Calculated properties

formula; space group; system; functional; remark; E_surf [J m-2]
PdCu4; P42/m; (122) surface; DFT (r2SCAN); -; 1.53
P₃Rh₃Sr₂; Immm; (017) facet; DFT (r2SCAN); -; 0.91
D03 trimanganese silicide; -; (111) facet; DFT (r2SCAN); -; 1.74
Ta8Mn; I4/mmm; (100) surface; DFT (r2SCAN); -; 2.73
WN2; Fd-3m; (100) surface; DFT (r2SCAN); -; 1.10
GeRb₂Te₄Zn; I4̄2m; (110) facet; DFT (r2SCAN); may be polar; 0.60
1T-GeTe2; P-3m1; (11-21) surface; r²SCAN+rVV10; -; 0.22
LaMn₂O₈Sr₃; Amm2; (010) facet; DFT (r2SCAN); -; 1.04
GeHf₃O₁₂Sr₄; P1̄; (100) facet; DFT (r2SCAN); -; 1.42
SiTa₂V₃; P6₃/mmc; (202̄1) facet; DFT (PBEsol); -; 2.85
BaCa(CO3)2; P21/m; (10-1) surface; DFT (r2SCAN); -; 0.54
CTh₂; R3̄m; (0001) facet; DFT (r2SCAN); -; 0.73